Formula, System, Theory, Remark, Result
transition state for SiCl3(CH2CH2CH3) + B(OH)(OSiH3)2 → SiCl2(CH2CH2CH3)(OB(OSiH3)2) + HCl in the gas phase, singlet path; second reactant: a molecular model of boron's hydroxyl; surface modeled: silica, ωB97X-D3(BJ), -, bond-breaking Si···Cl distance 2.53 Å; breaking-bond Si-Cl MBO 0.54; bond-breaking H···O distance 1.05 Å; breaking-bond H-O MBO 0.64; length of the forming Si–O bond 1.78 Å; Mayer's bond order for the nascent silicon-oxygen bond 0.83
gaseous pentaethoxoniobium (Nb(OEt)5), "C atom (bonded to 2 H, O and C; one of 5 alike), molecule in vacuo", PBEsol ΔSCF on r2SCAN+rVV10 geometries, "its lab check passed, but lacked some of these elements", "C 1s core ionization energy (vacuum-level reference, calibrated using one measured peak) 291.63 eV; carbon 1s core-electron binding energy shift (ΔCEBE) from C bonded to 4 H in gaseous CH4 0.79 eV"